{"compound": "monoclinic HfO2", "space_group": "P21/c", "system": "As on O's site, on the O site with 4 Hf neighbours at a mean 2.20 Å, net spin 1 μB at charge +4 and 0 μB at charge +3", "method": "DD-r2SCAN", "remark": "it has rearranged away from the named sites; one charge is never the lowest (negative U); an unsure charge correction; the host also self-traps holes; such values missed their lab check", "vertical emission energy for recombination of a valence band hole with the defect in charge state +3 [eV]": 1.00, "vertical photoionization energy for hole emission from charge state +4 [eV]": 2.89}